DFT results

Calculations on the wet-etch step in which aqueous NH₂O⁻ breaks the Si-O bond of the SiO₂ cluster model Si(OSiH₃)₃-OH (3 additional explicit H₂O, etchant at 1 mol L⁻¹, associative reaction path) with ωB97M-V/C-PCM//B3LYP-D4 (remark: this method missed its lab check) yield a ΔG(separated reactants → reactant complex) at 25 °C of -29.0 kJ/mol, an activation free energy from the separated reactants to the first transition state (Si–O bond formation) at 25 °C of 19.8 kJ/mol, a ΔG of the first intermediate (adduct) vs. separated reactants at 25 °C of -16.9 kJ/mol, a G(TS2) − ΣG(isolated reactants) for the Si–O bond-forming step at 25 °C of 41.1 kJ/mol, a Gibbs free energy of the second intermediate (adduct) relative to the separated reactants at 25 °C of 15.5 kJ/mol and a Gibbs free energy change from the isolated reactants to the third transition state (coupled Si-O cleavage and H transfer) at 25 °C of 27.5 kJ/mol.